Q: What does DFT (PBE) give for cooperite (platinous sulfide) (biaxial ε∥ = -3%, (001) plane)?
A: The energy relative to the unstrained structure is 16.98 meV/atom and the mean in-plane stress (negative in compression) is -4.728 GPa.

Q: What does DFT (PBEsol) give for c-boron monophosphide (uniaxial strain ε = -1% along [110])?
A: The energy relative to the unstrained structure is 1.447 meV/atom and the tension-positive uniaxial stress is -3.932 GPa.

Task: estimate the PET-OMat-S (machine-learned potential) result for antifluorite dipotassium monosulfide (+3% uniaxial deformation along [111], cell otherwise fixed).
Answer: energy relative to the unstrained structure 2.650 meV/atom and tension-positive uniaxial stress 0.768 GPa

Q: What does DFT (PBE) give for L12 MgAg3 (biaxial ε∥ = -2.4%, (001) plane) (remark: doubtful)?
A: The energy relative to the unstrained structure is 4.242 meV/atom.

Task: estimate the EAM (force field) result for palladium (Pd) (biaxial ε∥ = +0.75%, (001) plane).
Answer: energy relative to the unstrained structure 0.714 meV/atom and mean in-plane stress (negative in compression) 1.004 GPa

Task: estimate the PET-OMAD-S (machine-learned potential) result for InAlN2 [R-3m] (shear strain of +3.38% between the [1-100] and [0001] directions).
Answer: energy relative to the unstrained structure 4.395 meV/atom and tangential stress 3.964 GPa

Task: estimate the PET-OMat-S+D3(BJ) (machine-learned potential) result for cadmium(II) telluride (CdTe) (biaxial ε∥ = +1.5%, (111) plane).
Answer: energy relative to the unstrained structure 2.992 meV/atom and mean in-plane stress (negative in compression) 0.983 GPa

Task: estimate the DFT-LDA result for wurtzite zinc monosulfide (uniaxial strain ε = +2.4% along [0001]).
Answer: energy relative to the unstrained structure 4.211 meV/atom and tension-positive uniaxial stress 3.056 GPa